formula  case  functional  remark  E_seg vs. substitutional solute in bulk Nb (E_seg < 0: segregation favored) [eV]
cobalt solute at the Σ3[1-10](111) symmetrical tilt grain boundary in body-centered cubic niobium  substituting for Nb 2.9 Å from the boundary plane, one solute atom per 0.76 nm²  DFT-r2SCAN  this method missed its lab check; a lower structure of the clean boundary exists  0.29